DFT results

Ir [Fm-3m], randomly placed In atoms on Ir sites, 12.0 per 100 lattice sites by r²SCAN on PBEsol geometries -> electronic density of states at the Fermi energy, N(E<sub>F</sub>) 0.85 states/(eV atom)
Pt(CH2CHCH2)2 adsorbed on Si-terminated PtSi(011) (axes b < a < c) precovered with 3.8 CH3 per nm², 1.58 nm² cell by r²SCAN+rVV10//rev-vdW-DF2 (remark: the same calculation in rev-vdW-DF2 missed its lab check on clean surfaces; the layer rearranges into a higher form than its reference, and a lower one may exist) -> energy of adsorption (negative = exothermic) -2.69 eV, E<sub>ads</sub> − E<sub>ads</sub>(clean surface), positive if weaker 1.76 eV
Co-substituted ZnO in the layered hexagonal phase, kept flat, with Co at 16.7% cation-site occupancy, stress-free, one quasi-random Zn40Co8O48 cell by DFT-LDA (remark: not checked against measurements; a structure has almost no gap, so the k-mesh may be too coarse) -> energy referenced to the wurtzite polymorph 121.0 meV per formula unit
4H-SiC [P6<sub>3</sub>mc, No. 186], Hg substituting for Si, 4H polytype, charge -1, spin 1/2, on the hexagonal site of Si, about C1 symmetry, nucleus: Si with 4 C at 1.85 to 1.90 Å, 5.01 Å from the atom with the most spin by HSE06 hybrid DFT (remark: rough, as it's sensitive to the k-mesh; the isotropic part lacks core polarization) -> ²⁹Si principal hyperfine coupling constant (smallest in magnitude) 12.7 MHz, intermediate-magnitude principal value of the ²⁹Si hyperfine tensor 16.7 MHz, largest-magnitude principal value of the ²⁹Si hyperfine tensor 17.2 MHz
adsorbate-free Co(0001), band of the C-H stretch of CH bonded to two C and two Co (one mode per cell) at the reacting site after the step aniline → NHPh* + H* (aniline dissociates at a bond to H), 0.8 nm² cell by r²SCAN+rVV10 (remark: not checked against measurements; the product may have lower forms) -> infrared band strength per cell for out-of-plane polarisation 0.2 km/mol
a 6-atom Ir cluster on α-cristobalite SiO2(101) with 4.9 NH2 per nm², lowest form found, unreacted with the surface by rev-vdW-DF2 (remark: the same calculation in r2SCAN+rVV10 missed its lab check; may include a change of the surface itself; includes a change of depth between the clusters; rests on an intact structure that is metastable against reacting with the surface; the program warned about an electronic state; the surface is metastable, as it has a lower form) -> binding energy relative to separate adsorbed clusters of 4 and 2 atoms (positive if bound) 3.62 eV
TiZrPb<sub>2</sub>O<sub>6</sub> [R3m, No. 160], interstitial Fe, with the pure elements as reservoirs by r²SCAN with HSE06 band edges (remark: a lower state may be missing; not checked against measurements) -> defect formation energy at mid-gap 0.88 eV, q minimizing the formation energy E<sub>f</sub>(q) at E<sub>F</sub> = E<sub>g</sub>/2 above the VBM 3 e
CdSe [P6<sub>3</sub>mc, No. 186], wurtzite structure, in tension along [10-10], other stresses relaxed by GGA-PBEsol (remark: not checked against measurements) -> critical engineering strain ε<sub>c</sub> at peak tensile stress 20 %
cluster of 3 Co atoms on the 2×1-reconstructed Si(100) surface with one Cl adsorbed on each dimer atom, lowest form found, including any reaction with the surface by r²SCAN+rVV10 (remark: an atom lies within the surface; the lowest form lies wholly beneath the top layer; it reacts with the surface, and a lower structure may well be missing) -> shortest Co-Co distance in the cluster 2.51 Å, distance to the nearest surface Si atom 2.16 Å, Hirshfeld-partitioned net spin moment on the supported cluster 0.9 μB, E<sub>adh</sub>, frozen free-cluster reference (positive = bound) 8.66 eV
V_O–2H complex near the o-Hf<sub>0.5</sub>Zr<sub>0.5</sub>O<sub>2</sub>(100)/a-SiO<sub>2</sub> interface, 1.8 Å into the orthorhombic Hf0.5Zr0.5O2 from interface 1 by r2SCAN meta-GGA (remark: one site in one model; the same calculation in HSE06 missed its lab check) -> Fermi energy, from the orthorhombic Hf<sub>0.5</sub>Zr<sub>0.5</sub>O<sub>2</sub> VBM, at which charge states 0 and -1 are equally stable 4.35 eV, Fermi energy, from the orthorhombic Hf<sub>0.5</sub>Zr<sub>0.5</sub>O<sub>2</sub> VBM, at which charge states 0 and -2 are equally stable 4.34 eV, Fermi energy, from the orthorhombic Hf<sub>0.5</sub>Zr<sub>0.5</sub>O<sub>2</sub> VBM, at which charge states -1 and -2 are equally stable 4.34 eV
Co atom dissolved interstitially in amorphous Y<sub>2</sub>O<sub>3</sub>, charge +3, mean over cells' lowest sites by r2SCAN meta-GGA (remark: a learned potential made the glass) -> QTAIM charge of Co 1.44 e, total magnetic moment 3 μB
polar o-Hf<sub>0.5</sub>Zr<sub>0.5</sub>O<sub>2</sub> co-doped on the cation sublattice with Sc (12.5%) and W (6.25%), stress-free, one quasi-random Hf13Zr13Sc4W2O64 cell, uniform polarization reversal with the polar and spacer layers swapping roles by GGA-PBEsol (remark: the same calculation in r2SCAN+rVV10 missed its lab check; another path to the same state is lower; real films switch at far lower fields) -> ideal coercive field from the steepest point of the switching energy profile, forward 10.5 MV/cm, intrinsic coercive field from the maximum slope of the switching path, backward 12.2 MV/cm